DFT results

Q: What does DFT (r2SCAN) give for substitutional hydrogen on an oxygen site (H_O) in amorphous InGaZnO4 (q = +1, d(H–Zn) = 1.90 Å, d(H–In) = 1.91 Å, d_min(H···O) = 2.70 Å) (remark: a learned potential made the glass; this method's wavenumbers just missed their lab check)?
A: The highest harmonic wavenumber of H is 1209 cm-1 and the Bader charge of H is -0.45 e.